DFT results

With r2SCAN + harmonic transition-state theory, we obtain for an added argon atom in amorphous Ta2N (average over structural realizations, tunnelling omitted) (remark: not checked against measurements; the glass itself settled at a site, which makes this unsure; the chain of hops may not join up in DFT; mostly host atoms move at a saddle, so the prefactor is poor; a most stable site has a host atom moved to another place, and a lower one may have been missed; leaves out a cell with no converged saddle; for H in metallic glasses such barriers are mostly above the measured ones; a learned potential made the glass; may be off by several orders of magnitude) a log10 of the diffusion coefficient in m²/s at 25 °C of -98.5, a log10 of the diffusion coefficient in m²/s at 100 °C of -80.1 and a log10 of the diffusion coefficient in m²/s at 400 °C of -47.5.
Calculations on an added oxygen atom in amorphous Ni55W45 (average over structural realizations, tunnelling omitted) with r2SCAN + harmonic transition-state theory (remark: not checked against measurements; the glass itself settled at a site, which makes this unsure; a cell of the glass isn't fully settled; the settled glass's own saddles weren't calculated, which makes the barrier unsure; a most stable site has a host atom moved to another place, and a lower one may have been missed; for H in metallic glasses such barriers are mostly above the measured ones; a learned potential made the glass; may be off by several orders of magnitude) yield a log10 of the diffusion coefficient in m²/s at 25 °C of -39.5, a log10 of the diffusion coefficient in m²/s at 100 °C of -32.9 and a log10 of the diffusion coefficient in m²/s at 400 °C of -21.3.
With RPBE + harmonic transition-state theory on rescaled r2SCAN geometries and vibrations, we obtain for He migration by the interstitial mechanism in ZrSi2 (Cmcm) (in the slowest direction, along [010]) (remark: not checked against measurements; most of the impurity would be trapped at vacancies, so a measured diffusivity would be lower; reaching this path from the most stable site may cost more) a log10 of the diffusion coefficient in m²/s at 100 °C of -30.8, a log10 of the diffusion coefficient in m²/s at 400 °C of -19.5, a log10 of the diffusion coefficient in m²/s at 800 °C of -14.2, an effective activation energy of diffusivity, −kB d(ln D)/d(1/T), at 400 °C of 1.88 eV and a common logarithm of the diffusion frequency factor D₀ in m²/s at 400 °C of -5.4.
With r2SCAN + harmonic transition-state theory, we obtain for Br interstitial migration in Al3Sc (Pm-3m) (in its equilibrium configuration Br kicks out a host Al atom and occupies its site) (remark: not checked against measurements; the small cell strains the saddle, raising its energy; most of the impurity would be trapped at vacancies, so a measured diffusivity would be lower) a log10 of the diffusion coefficient in m²/s at 100 °C of -28.0, a log10 of the diffusion coefficient in m²/s at 400 °C of -18.9, a log10 of the diffusion coefficient in m²/s at 800 °C of -14.6, an effective activation energy of diffusivity, −kB d(ln D)/d(1/T), at 400 °C of 1.51 eV and a common logarithm of the diffusion frequency factor D₀ in m²/s at 400 °C of -7.5.
With r2SCAN+rVV10 + harmonic transition-state theory on rescaled r2SCAN geometries and vibrations, we obtain for Cl interstitial migration in PtAl2 (Fm-3m) (in its equilibrium configuration Cl kicks out a host Pt atom and occupies its site) (remark: not checked against measurements; the lowest interstitial has a host atom off its site, which may take a high barrier to reach; in the undisturbed crystal it would dissolve less, bind to vacancies much more strongly and perhaps move faster; an unconverged hop may be higher; reaching this path from the most stable site may cost more) a log10 of the diffusion coefficient in m²/s at 100 °C of -38.2, a log10 of the diffusion coefficient in m²/s at 400 °C of -24.3, a log10 of the diffusion coefficient in m²/s at 800 °C of -17.9, an effective activation energy of diffusivity, −kB d(ln D)/d(1/T), at 400 °C of 2.30 eV and a common logarithm of the diffusion frequency factor D₀ in m²/s at 400 °C of -7.1.
With RPBE + harmonic transition-state theory on rescaled r2SCAN geometries and vibrations, we obtain for an added oxygen atom in amorphous W50Si20N30 (average over structural realizations, tunnelling omitted) (remark: not checked against measurements; an unconverged hop may be higher; for H in metallic glasses such barriers are mostly above the measured ones; a learned potential made the glass; may be off by several orders of magnitude) a log10 of the diffusion coefficient in m²/s at 25 °C of -47.4, a log10 of the diffusion coefficient in m²/s at 100 °C of -39.2 and a log10 of the diffusion coefficient in m²/s at 400 °C of -24.6.
Calculations on B migration by the interstitial mechanism in Ti5Si3 (P63/mcm) (in the slowest direction, within the (001) plane) with RPBE + harmonic transition-state theory on rescaled r2SCAN geometries and vibrations (remark: not checked against measurements) yield a log10 of the diffusion coefficient in m²/s at 100 °C of -46.2, a log10 of the diffusion coefficient in m²/s at 400 °C of -27.8, a log10 of the diffusion coefficient in m²/s at 800 °C of -19.3, an effective activation energy of diffusivity, −kB d(ln D)/d(1/T), at 400 °C of 3.05 eV and a common logarithm of the diffusion frequency factor D₀ in m²/s at 400 °C of -5.0.
Calculations on He interstitial migration in IrSi (Pnma) (via kick-out of Si by He, along [001], the slowest diffusion direction) with r2SCAN + harmonic transition-state theory (remark: not checked against measurements; the barrier within one plane is at rougher settings; one hop wasn't confirmed by a DFT saddle, so a barrier may be higher; most of the impurity would be trapped at vacancies, so a measured diffusivity would be lower) yield a log10 of the diffusion coefficient in m²/s at 100 °C of -26.1, a log10 of the diffusion coefficient in m²/s at 400 °C of -16.8, a log10 of the diffusion coefficient in m²/s at 800 °C of -12.4, an effective activation energy of diffusivity, −kB d(ln D)/d(1/T), at 400 °C of 1.55 eV and a common logarithm of the diffusion frequency factor D₀ in m²/s at 400 °C of -5.2.
With PBEsol + harmonic transition-state theory on rescaled r2SCAN geometries and vibrations, we obtain for He interstitial migration in ScAl (Pm-3m) (remark: not checked against measurements; most of the impurity would be trapped at vacancies, so a measured diffusivity would be lower) a log10 of the diffusion coefficient in m²/s at 100 °C of -11.3, a log10 of the diffusion coefficient in m²/s at 400 °C of -9.0, a log10 of the diffusion coefficient in m²/s at 800 °C of -7.9, an effective activation energy of diffusivity, −kB d(ln D)/d(1/T), at 400 °C of 0.38 eV and a common logarithm of the diffusion frequency factor D₀ in m²/s at 400 °C of -6.1.
With RPBE + harmonic transition-state theory on rescaled r2SCAN geometries and vibrations, we obtain for B interstitial migration in IrO2 (P4_2/mnm) (fastest direction: [001]) (remark: not checked against measurements; most of the impurity would be trapped at vacancies, so a measured diffusivity would be lower) a log10 of the diffusion coefficient in m²/s at 100 °C of -24.9, a log10 of the diffusion coefficient in m²/s at 400 °C of -16.5, a log10 of the diffusion coefficient in m²/s at 800 °C of -12.6, an effective activation energy of diffusivity, −kB d(ln D)/d(1/T), at 400 °C of 1.40 eV and a common logarithm of the diffusion frequency factor D₀ in m²/s at 400 °C of -6.0.
Calculations on Br interstitial migration in Ni2Si (Pnma) (parallel to [001], the direction of highest diffusivity, at equilibrium Br replaces one Si and pushes it off its site) with r2SCAN+rVV10 + harmonic transition-state theory on rescaled r2SCAN geometries and vibrations (remark: not checked against measurements; the whole cell distorts with the interstitial, so it may depend much on the cell's size; the small cell strains the interstitial, raising its energy; the small cell strains the saddle, raising its energy; the whole cell distorts at a saddle, so it may depend much on the cell's size; one saddle of the network is mostly a move of host atoms, with an assumed prefactor; an unconverged hop may be higher; a lower path may have been missed; most of the impurity would be trapped at vacancies, so a measured diffusivity would be lower) yield a log10 of the diffusion coefficient in m²/s at 100 °C of -19.4, a log10 of the diffusion coefficient in m²/s at 400 °C of -13.9, a log10 of the diffusion coefficient in m²/s at 800 °C of -11.4, an effective activation energy of diffusivity, −kB d(ln D)/d(1/T), at 400 °C of 0.91 eV and a common logarithm of the diffusion frequency factor D₀ in m²/s at 400 °C of -7.1.
With RPBE + harmonic transition-state theory on rescaled r2SCAN geometries and vibrations, we obtain for an added carbon atom in amorphous Ir45Ta55 (average over structural realizations, tunnelling omitted) (remark: not checked against measurements; for H in metallic glasses such barriers are mostly above the measured ones; a learned potential made the glass; may be off by several orders of magnitude) a log10 of the diffusion coefficient in m²/s at 25 °C of -50.6, a log10 of the diffusion coefficient in m²/s at 100 °C of -41.7 and a log10 of the diffusion coefficient in m²/s at 400 °C of -26.0.
Calculations on F migration by the interstitial mechanism in V2N (P-31m) (in the fastest direction, within the (001) plane) with r2SCAN + harmonic transition-state theory (remark: not checked against measurements; reaching this path from the most stable site may cost more) yield a log10 of the diffusion coefficient in m²/s at 100 °C of -16.4, a log10 of the diffusion coefficient in m²/s at 400 °C of -12.1, a log10 of the diffusion coefficient in m²/s at 800 °C of -10.1, an effective activation energy of diffusivity, −kB d(ln D)/d(1/T), at 400 °C of 0.73 eV and a common logarithm of the diffusion frequency factor D₀ in m²/s at 400 °C of -6.6.
Calculations on I interstitial migration in Ni (Fm-3m) (ferromagnetic state, relaxed minimum in which I takes over a Ni lattice site and expels that Ni atom) with RPBE + harmonic transition-state theory (remark: not checked against measurements; the lowest interstitial has a host atom off its site, which may take a high barrier to reach; in the undisturbed crystal it would dissolve less, bind to vacancies more strongly and perhaps move faster; the small cell strains the interstitial, raising its energy; the small cell strains the saddle, raising its energy; most of the impurity would be trapped at vacancies, so a measured diffusivity would be lower) yield a log10 of the diffusion coefficient in m²/s at 100 °C of -17.1, a log10 of the diffusion coefficient in m²/s at 400 °C of -13.0, a log10 of the diffusion coefficient in m²/s at 800 °C of -11.1, an effective activation energy of diffusivity, −kB d(ln D)/d(1/T), at 400 °C of 0.67 eV and a common logarithm of the diffusion frequency factor D₀ in m²/s at 400 °C of -8.0.
With PBEsol + harmonic transition-state theory on rescaled r2SCAN geometries and vibrations, we obtain for an added chlorine atom in amorphous W2N (average over structural realizations, tunnelling omitted) (remark: not checked against measurements; the glass itself settled at a site, which makes this unsure; a cell of the glass isn't fully settled; the settled glass's own saddles weren't calculated, which makes the barrier unsure; a most stable site has a host atom moved to another place, and a lower one may have been missed; an unconverged hop may be higher; the glass itself settled at a saddle, which makes this unsure; leaves out a cell with no converged saddle; for H in metallic glasses such barriers are mostly above the measured ones; a learned potential made the glass; may be off by several orders of magnitude) a log10 of the diffusion coefficient in m²/s at 25 °C of -70.2, a log10 of the diffusion coefficient in m²/s at 100 °C of -57.5 and a log10 of the diffusion coefficient in m²/s at 400 °C of -35.0.
Calculations on N interstitial migration in Os (P6_3/mmc) (least favorable direction for diffusion, contained in the (001) plane) with r2SCAN+rVV10 + harmonic transition-state theory on rescaled r2SCAN geometries and vibrations (remark: the same calculation in r2SCAN missed its lab check on diffusivities; reaching this path from the most stable site may cost more) yield a log10 of the diffusion coefficient in m²/s at 100 °C of -28.9, a log10 of the diffusion coefficient in m²/s at 400 °C of -18.8, a log10 of the diffusion coefficient in m²/s at 800 °C of -14.1, an effective activation energy of diffusivity, −kB d(ln D)/d(1/T), at 400 °C of 1.69 eV and a common logarithm of the diffusion frequency factor D₀ in m²/s at 400 °C of -6.1.
Calculations on P interstitial migration in MoSi2 (I4/mmm) (P kicks out Si and occupies its site en route, parallel to [001], the direction of fastest transport) with r2SCAN + harmonic transition-state theory (remark: not checked against measurements; most of the impurity would be trapped at vacancies, so a measured diffusivity would be lower) yield a log10 of the diffusion coefficient in m²/s at 100 °C of -23.2, a log10 of the diffusion coefficient in m²/s at 400 °C of -15.6, a log10 of the diffusion coefficient in m²/s at 800 °C of -12.0, an effective activation energy of diffusivity, −kB d(ln D)/d(1/T), at 400 °C of 1.28 eV and a common logarithm of the diffusion frequency factor D₀ in m²/s at 400 °C of -6.0.
Calculations on P interstitial migration in CoSi2 (Fm-3m) (in its equilibrium configuration P kicks out a host Co atom and occupies its site) with RPBE + harmonic transition-state theory on rescaled r2SCAN geometries and vibrations (remark: not checked against measurements; most of the impurity would be trapped at vacancies, so a measured diffusivity would be lower; reaching this path from the most stable site may cost more) yield a log10 of the diffusion coefficient in m²/s at 100 °C of -40.2, a log10 of the diffusion coefficient in m²/s at 400 °C of -25.2, a log10 of the diffusion coefficient in m²/s at 800 °C of -18.3, an effective activation energy of diffusivity, −kB d(ln D)/d(1/T), at 400 °C of 2.50 eV and a common logarithm of the diffusion frequency factor D₀ in m²/s at 400 °C of -6.5.
Calculations on B interstitial migration in VSi2 (P6_222) (least favorable direction for diffusion, contained in the (001) plane) with PBEsol + harmonic transition-state theory on rescaled r2SCAN geometries and vibrations (remark: not checked against measurements; most of the impurity would be trapped at vacancies, so a measured diffusivity would be lower; reaching this path from the most stable site may cost more) yield a log10 of the diffusion coefficient in m²/s at 100 °C of -36.9, a log10 of the diffusion coefficient in m²/s at 400 °C of -23.1, a log10 of the diffusion coefficient in m²/s at 800 °C of -16.7, an effective activation energy of diffusivity, −kB d(ln D)/d(1/T), at 400 °C of 2.30 eV and a common logarithm of the diffusion frequency factor D₀ in m²/s at 400 °C of -5.9.
With RPBE + harmonic transition-state theory on rescaled r2SCAN geometries and vibrations, we obtain for I interstitial migration in NiAl (Pm-3m) (in its equilibrium configuration I kicks out a host Al atom and occupies its site) (remark: not checked against measurements; the lowest interstitial has a host atom off its site, which may take a high barrier to reach; the small cell strains the interstitial, raising its energy; the small cell strains the saddle, raising its energy; one saddle of the network is mostly a move of host atoms, with an assumed prefactor; most of the impurity would be trapped at vacancies, so a measured diffusivity would be lower; reaching this path from the most stable site may cost more) a log10 of the diffusion coefficient in m²/s at 100 °C of -15.5, a log10 of the diffusion coefficient in m²/s at 400 °C of -12.2, a log10 of the diffusion coefficient in m²/s at 800 °C of -10.7, an effective activation energy of diffusivity, −kB d(ln D)/d(1/T), at 400 °C of 0.53 eV and a common logarithm of the diffusion frequency factor D₀ in m²/s at 400 °C of -8.2.
Calculations on Br interstitial migration in Pt (Fm-3m) with PBEsol + harmonic transition-state theory on rescaled r2SCAN geometries and vibrations (remark: not checked against measurements; run without spin, though r2SCAN would give the crystal moments; the small cell strains the interstitial, raising its energy; the small cell strains the saddle, raising its energy; most of the impurity would be trapped at vacancies, so a measured diffusivity would be lower) yield a log10 of the diffusion coefficient in m²/s at 100 °C of -13.4, a log10 of the diffusion coefficient in m²/s at 400 °C of -10.3, a log10 of the diffusion coefficient in m²/s at 800 °C of -8.8, an effective activation energy of diffusivity, −kB d(ln D)/d(1/T), at 400 °C of 0.52 eV and a common logarithm of the diffusion frequency factor D₀ in m²/s at 400 °C of -6.4.
With RPBE + harmonic transition-state theory on rescaled r2SCAN geometries and vibrations, we obtain for I migration by the interstitial mechanism in Ni3Al (Pm-3m) (at rest I takes a site of Al and pushes that atom out) (remark: not checked against measurements; run without spin, though r2SCAN would give the crystal moments; the lowest interstitial has a host atom off its site, which may take a high barrier to reach; in the undisturbed crystal it would dissolve less, bind to vacancies much more strongly and perhaps move faster; the small cell strains the interstitial, raising its energy; the small cell strains the saddle, raising its energy; one saddle of the network is mostly a move of host atoms, with an assumed prefactor; most of the impurity would be trapped at vacancies, so a measured diffusivity would be lower; reaching this path from the most stable site may cost more) a log10 of the diffusion coefficient in m²/s at 100 °C of -23.8, a log10 of the diffusion coefficient in m²/s at 400 °C of -16.8, a log10 of the diffusion coefficient in m²/s at 800 °C of -13.7, an effective activation energy of diffusivity, −kB d(ln D)/d(1/T), at 400 °C of 1.13 eV and a common logarithm of the diffusion frequency factor D₀ in m²/s at 400 °C of -8.3.
With r2SCAN + harmonic transition-state theory, we obtain for an added carbon atom in amorphous Ta2N (average over structural realizations, tunnelling omitted) (remark: not checked against measurements; a most stable site has a host atom moved to another place, and a lower one may have been missed; an unconverged hop may be higher; for H in metallic glasses such barriers are mostly above the measured ones; a learned potential made the glass; may be off by several orders of magnitude) a log10 of the diffusion coefficient in m²/s at 25 °C of -52.8, a log10 of the diffusion coefficient in m²/s at 100 °C of -43.5 and a log10 of the diffusion coefficient in m²/s at 400 °C of -27.0.